monoclinic ZrO2, C-Y pair (CO–YZr), charge +2, spin 1/2, on the O site with 3 Zr at a mean 2.09 Å, about C1 symmetry, nucleus: Zr with 6 O at 2.07 to 2.24 Å and 1 C at 2.31 Å, 2.31 Å from the atom with the most spin; HSE06 (remark: the isotropic part is numerically unsure by about 3 MHz; the isotropic part lacks core polarization); ⁹¹Zr Fermi contact term A_iso: -13.9 MHz
alpha-Al2O3 (R-3c), Si-Zr pair (SiAl–ZrAl), charge -1, spin 1/2, about C1 symmetry, nucleus: Zr with 6 O at 2.10 to 2.23 Å, part of the defect and with the most spin; DD-PBE0 on HSE06 geometries (remark: hardly checked against measurements for such a metal; this charge is never the stable one; much of the isotropic part may be the PAW potential's error; the isotropic part is numerically unsure by about 3 MHz; the orbital term is left out, and may be large; the isotropic part lacks core polarization); ⁹¹Zr Fermi contact term A_iso: 135 MHz
zircon (ZrSiO4), La-on-Zr substitution (LaZr), charge +1, spin 1, about C1 symmetry, nucleus: Zr with 8 O at 2.05 to 2.31 Å, 2.11 Å from the atom with the most spin; r2SCAN on HSE06 geometries (remark: the defect's images may have set the spin's place; the isotropic part is numerically unsure by about 3 MHz; the isotropic part lacks core polarization; in a test radical the isotropic part was over 25% off the all-electron value); ⁹¹Zr Fermi contact term A_iso: 4.48 MHz
hexagonal La2O3 (P-3m1), N on O's site next to Zr on La's site, charge +1, spin 1/2, on the O site with 6 La at a mean 2.73 Å, about C1 symmetry, nucleus: Zr with 5 O at 2.05 to 2.22 Å and 1 N at 2.34 Å, part of the defect, 2.34 Å from the atom with the most spin; r2SCAN on HSE06 geometries (remark: this charge is never the stable one; the isotropic part is numerically unsure by about 3 MHz; the isotropic part lacks core polarization; in a test radical the isotropic part was over 25% off the all-electron value); ⁹¹Zr Fermi contact term A_iso: 9.62 MHz
ZrHfO4 (Pc), La-W pair (LaHf–WHf), polar orthorhombic phase, Hf and Zr in alternate (001) planes, charge -2, spin 3/2, about C1 symmetry, nucleus: Zr with 7 O at 2.08 to 2.22 Å, 3.43 Å from the atom with the most spin; r2SCAN on HSE06 geometries (remark: hardly checked against measurements for such a metal; the isotropic part is numerically unsure by about 3 MHz; the isotropic part lacks core polarization; in a test radical the isotropic part was over 25% off the all-electron value); ⁹¹Zr Fermi contact term A_iso: -6.12 MHz
beta-Ga2O3, Li-Zr pair (LiGa–ZrGa), charge +1, spin 1, on the Ga site with 4 O at a mean 1.84 Å and the Ga site with 6 O at a mean 2.00 Å, about C1 symmetry, nucleus: Zr with 6 O at 2.03 to 2.17 Å, part of the defect, 4.85 Å from the atom with the most spin; DD-PBE0 on HSE06 geometries (remark: the isotropic part is numerically unsure by about 3 MHz; the isotropic part lacks core polarization); ⁹¹Zr Fermi contact term A_iso: -0.04 MHz
monoclinic HfO2 (P2_1/c), Lu-Zr pair (LuHf–ZrHf), charge 0, spin 1/2, about C1 symmetry, nucleus: Zr with 7 O at 2.01 to 2.27 Å, part of the defect, 3.8 Å from the atom with the most spin; PBEsol on HSE06 geometries (remark: the isotropic part is numerically unsure by about 3 MHz; the isotropic part lacks core polarization); ⁹¹Zr Fermi contact term A_iso: 1.15 MHz